| Compound | Space group | System | Functional | Remark | Local moment on the Ag atom (charge 0, in its PAW sphere) [μB] | Local moment on the Ag atom (charge -2, in its PAW sphere) [μB] |
|---|---|---|---|---|---|---|
| Pb2ZrTiO6 | #160 | Ag-for-Zr substitution | r2SCAN | the spin is unsure | 0.28 | 0.44 |